{"compound": "TaTi3V2Cu2", "space_group": "Pmm2", "method": "BEEF-vdW", "formation energy [eV/atom]": 0.04}
{"compound": "AgInSeTe", "space_group": "R3m", "method": "PET-OMat-S (machine-learned potential)", "bulk elastic modulus [GPa]": 34}
{"compound": "AcAg2BS4", "space_group": "I222", "system": "uniaxial strain ε = -3.6% along [100]", "method": "r2SCAN meta-GGA", "average volume per atom [A^3/atom]": 20.0}
{"compound": "SrZrF6", "space_group": "Fm-3m", "method": "mBEEF", "calculated energy band gap [eV]": 7.67}
{"compound": "SrMg2Sn2", "space_group": "I4/mmm", "method": "r²SCAN-L", "average volume per atom [A^3/atom]": 27.9}
{"compound": "Al2CO", "space_group": "R-3m", "system": "(10-10) in-plane biaxial strain of +0.75%", "method": "r2SCAN meta-GGA", "average volume per atom [A^3/atom]": 10.0}
{"compound": "SnGe", "space_group": "P63mc", "method": "BLYP", "mixing energy relative to Ge and Sn in the P63/mmc structure [meV/atom]": 24.94}
{"compound": "Pt3GeSe4Te4", "space_group": "Cm", "method": "r²SCAN-L", "remark": "doubtful: it includes the strain energy of another functional's geometry", "formation energy [eV/atom]": -0.30}
{"compound": "SrMgGa3", "space_group": "I-4m2", "system": "keeping the SrMgAl3 lattice", "method": "r2SCAN meta-GGA", "density of states N(E) averaged over approximately EF ± 0.2 eV [states/eV per atom]": 0.251}
{"compound": "BaMgLi2V2O8", "space_group": "P-3", "method": "GGA-PBEsol", "bulk elastic modulus [GPa]": 84}
{"compound": "IrCoCu2Al4", "space_group": "Cmm2", "method": "GGA-PBEsol", "average volume per atom [A^3/atom]": 12.7}
{"compound": "L12 Pd3Au", "method": "LAK", "remark": "doubtful", "mean Fermi velocity ⟨vF⟩ [10⁵ m/s]": 2.542}
{"compound": "HgZn2S3", "space_group": "R3m", "method": "GGA-PBEsol", "electron effective mass m* [m₀]": 0.10}
{"compound": "PbZn3TeSe3", "space_group": "Pm", "method": "HISS", "lowest zone-center optical phonon frequency (negative if imaginary) [cm^-1]": 39.61}
{"compound": "Tl2VF6", "space_group": "Fm-3m", "method": "GGA-PBEsol", "remark": "without LO-TO splitting", "highest optical phonon frequency at Γ [cm^-1]": 580}
{"compound": "AgGaGeSeS3", "space_group": "P1", "method": "GGA-PBEsol", "remark": "doubtful", "hole effective mass (harmonic mean over directions) [m₀]": 1.729}